Computed values

With HSE06, we obtain for WTl2CsCl8 [P2/m, #10] a calculated minimum vertical gap between the valence and conduction bands of 1.29 eV.